formula & system & method & remark & stable charge with the Fermi level at the VBM of β-Ga2O3 [e] & stable charge with the Fermi level at the CBM of β-Ga2O3 [e] \\
\hline
single O vacancy in the near-interface region of an amorphous SiO2/(-201)-oriented β-Ga2O3 structure & 3.7 Å into β-Ga2O3 from interface 1, site bonded to 3 Ga & r²SCAN & one site in one model; shallow levels aren't counted; a nearby site is lower; a lower state of another sort isn't counted & 2 & 0.00 \\
single O vacancy in the near-interface region of an amorphous Al2O3/(-201)-oriented β-Ga2O3 structure & 6.0 Å into β-Ga2O3 from interface 1, site bonded to 4 Ga & HISS & one site in one model; shallow levels aren't counted & 2 & 0.00 \\